Formula  Space group  Case  Functional  Remark  Result  experiment
CoPtGeSi (010)  Pmc21  12.1 Å film  DFT-LDA  -  density of states within about 0.2 eV of the Fermi level 0.368 states/eV per atom  -
NaCl-type sodium bromide (001)  -  15.1 Å film  DFT (PBE)  -  surface energy 0.12 J/m²  surface energy 0.178 J/m² ((001) face, extrapolated to 0 K, cleavage or contact angle)
Nb6AsP5  Imm2  -  DFT (PBEsol)  -  volume 15.8 Å³ per atom  -
In2GaAlAs4 (010)  Cm  6.2 Å film  HSE06@PBE  -  ionization potential 5.39 eV  -
Si2CGe  Pmn21  -  DFT-LDA  doubtful: it includes the strain energy of another functional's geometry  formation energy 0.16 eV per atom  -
chalcopyrite ZnSnP2  I-42d  -  GLLB-SC  -  calculated band gap 1.67 eV  band gap 1.45 eV (chalcopyrite, 300 K, direct, undoped)
SnSi7  Pmm2  -  PET-MAD-S 1.6 (machine-learned potential)  -  volume 21.7 Å³ per atom  -
B1 lithium chloride (110)  -  10.7 Å film  DFT (PBE)  -  surface energy 0.29 J/m²  -